Computed values

- C [Fd-3m], Be_C–S_C: DFT-HSE06 binding energy (positive if they attract) (Fermi level at the valence band's top) 2.70 eV, binding energy (positive if they attract) (Fermi level at mid-gap) 5.91 eV, binding energy (positive if they attract) (Fermi level at the conduction band's bottom) 1.90 eV, binding energy (positive if they attract) (between neutral defects) 9.02 eV
- Ag3 P1 S4(110) surface [Pmn21], outermost layer Ag, subsurface AgS2, from the bulk band edges: DFT-r2SCAN electron affinity 4.0 eV
- CaTi2O5 [Pbam], Li on Ca's site: r2SCAN with HSE06 band edges (remark: further charges may be stable) unpaired electrons (charge +3) 0.00, unpaired electrons (charge 0) 1, unpaired electrons (charge -1) 0.00
- Ag1 In1 Se1 Te1 [Cc], Sn_In defect, growth conditions giving the lowest defect formation energy: r2SCAN+rVV10 with HSE06 band edges formation energy with Fermi level at valence band top (charge +1) -0.06 eV, formation energy with Fermi level at valence band top (charge 0) 0.85 eV, formation energy with Fermi level at valence band top (charge -1) 1.94 eV